When a slab model of the orthorhombic Pca21 HfO2 (010) surface (free-standing, 6 cation layers) (polar c axis, -1.5% in-plane biaxial strain, unpassivated) is calculated with r2SCAN+rVV10 (remark: not checked against measurements), the σ_11 for bulk material strained to match the film (axis 1 along the 4.96 Å in-plane cell edge, tension positive) is -6.73 GPa, the normal stress in the film plane at 90° to the 4.96 Å cell edge for bulk material under identical strain (compression negative) is -6.95 GPa, the bulk shear stress magnitude τ at the same strain (in-plane, along the 4.96 Å cell edge) is 0.01 GPa, the surface stress along the 4.96 Å cell edge (tensile positive) is 3.86 N/m, the tension-positive surface stress at right angles to the cell's 4.96 Å side is 4.62 N/m and the magnitude of the surface shear stress along the 4.96 Å cell edge is 0.02 N/m.